Calculated properties

Crystal & Space group & Functional & Remark & Energy of mixing from K3WS4 and Rb3WS4 in the I-43m structure [meV/atom] \\
\hline
Rb$_{2}$KWS$_{4}$ & I$\bar{4}$2m & r2SCAN & doubtful: the cell and its end members may not have kept one structure & 0.371 \\
RbK2WS4 & I-42m & r²SCAN+SOC & doubtful: the cell and its end members may not have kept one structure & 0.613 \\